| crystal | case | theory | remark | result |
|---|---|---|---|---|
| gaseous Hf(SH)2⁻ | anion of: bis(sulfanyl)hafnium | ωB97M-V//ωB97X-D3(BJ) | - | GS spin multiplicity 2 |
| gaseous SiFBr | name: bromofluorosilylene | ωB97M-V//ωB97X-D3(BJ) | - | GS spin multiplicity 1 |
| gaseous RhFCl | name: chlorofluororhodium | ωB97M-V//ωB97X-D3(BJ) | - | GS spin multiplicity 4 |
| gaseous ReCl3⁺ | cation of: rhenium trichloride | ωB97M-V//ωB97X-D3(BJ) | - | GS spin multiplicity 4 |
| gaseous MoCp2F⁻ | anion of: bis(cyclopentadienyl)fluoromolybdenum | ωB97M-V//ωB97X-D3(BJ) | - | GS spin multiplicity 1 |
| gaseous ZrCp(NH2)2⁺ | cation of: diamido(cyclopentadienyl)zirconium | ωB97M-V//ωB97X-D3(BJ) | - | GS spin multiplicity 1 |
| gaseous AlH(SMe)⁻ | anion of: hydrido(methanethiolato)aluminium | ωB97M-V//ωB97X-D3(BJ) | - | GS spin multiplicity 1 |
| gaseous RuCpCl(CO)⁺ | cation of: carbonylchloro(cyclopentadienyl)ruthenium | ωB97M-V//ωB97X-D3(BJ) | - | GS spin multiplicity 2 |
| gaseous Cu(NH2)2Cl | - | ωB97M-V//ωB97X-D3(BJ) | spin-contaminated | GS spin multiplicity 1 |
| gaseous Pt(guan)2 | guan: N,N'-diisopropyl-2-dimethylamidoguanidinato | ωB97M-V//PBE0-D3(BJ) | - | multiplicity of the most stable spin state 1 |
| gaseous MoCl(PMe3)⁺ | cation of: chloro(trimethylphosphine)molybdenum | ωB97M-V//ωB97X-D3(BJ) | - | GS spin multiplicity 5 |
| gaseous Mo(NMe2)2⁻ | anion of: bis(dimethylamido)molybdenum | ωB97M-V//ωB97X-D3(BJ) | - | GS spin multiplicity 4 |
| gaseous Ru(C2H4)(CO)⁻ | anion of: carbonyl(ethylene)ruthenium | ωB97M-V//ωB97X-D3(BJ) | - | GS spin multiplicity 2 |
| gaseous MoF4I | - | ωB97M-V//ωB97X-D3(BJ) | - | GS spin multiplicity 2 |
| gaseous CoCp(CO)(PEt3) | - | ωB97M-V//PBE0-D3(BJ) | - | multiplicity of the most stable spin state 1 |
| gaseous WCl4 | - | ωB97M-V//PBE0-D3(BJ) | - | multiplicity of the most stable spin state 3 |
| gaseous WH5⁺ | rearranged, cation of: tungsten pentahydride | ωB97M-V//ωB97X-D3(BJ) | - | GS spin multiplicity 3 |
| gaseous NiH(acac)⁻ | anion of: (acetylacetonato)hydridonickel | ωB97M-V//ωB97X-D3(BJ) | - | GS spin multiplicity 2 |
| gaseous PdMe2⁻ | anion of: dimethylpalladium | ωB97M-V//ωB97X-D3(BJ) | - | GS spin multiplicity 2 |
| gaseous PdF4 | name: palladium tetrafluoride | ωB97M-V//ωB97X-D3(BJ) | - | GS spin multiplicity 3 |
| gaseous HfMeF⁻ | anion of: fluoro(methyl)hafnium | ωB97M-V//ωB97X-D3(BJ) | - | GS spin multiplicity 2 |
| gaseous RhS2⁺ | rearranged, cation of: rhodium disulfide | ωB97M-V//ωB97X-D3(BJ) | a ground state's spin is unsure | GS spin multiplicity 3 |
| gaseous IrBr(CO)⁻ | anion of: bromo(carbonyl)iridium | ωB97M-V//ωB97X-D3(BJ) | - | GS spin multiplicity 2 |
| gaseous SnH2Br⁻ | anion of: bromodihydridotin | ωB97M-V//ωB97X-D3(BJ) | - | GS spin multiplicity 1 |
| gaseous Ru(OMe)3 | name: trimethoxoruthenium | ωB97M-V//ωB97X-D3(BJ) | - | GS spin multiplicity 2 |
| gaseous NHCl⁺ | cation of: chlorohydridonitrogen | ωB97M-V//ωB97X-D3(BJ) | a ground state's spin is unsure | GS spin multiplicity 3 |
| gaseous Rh(acac)⁺ | cation of: (acetylacetonato)rhodium | ωB97M-V//ωB97X-D3(BJ) | - | GS spin multiplicity 2 |
| gaseous IrMeF2⁻ | anion of: difluoro(methyl)iridium | ωB97M-V//ωB97X-D3(BJ) | - | GS spin multiplicity 2 |
| gaseous MnCp(C2H4)(CO)2 | - | ωB97M-V//PBE0-D3(BJ) | - | multiplicity of the most stable spin state 1 |
| gaseous HfCl(NH2)⁻ | anion of: amidochlorohafnium | ωB97M-V//ωB97X-D3(BJ) | - | GS spin multiplicity 2 |
| gaseous W(CO)5(OH2) | - | ωB97M-V//PBE0-D3(BJ) | - | multiplicity of the most stable spin state 1 |
| gaseous SrMe⁻ | anion of: methylstrontium | ωB97M-V//ωB97X-D3(BJ) | - | GS spin multiplicity 1 |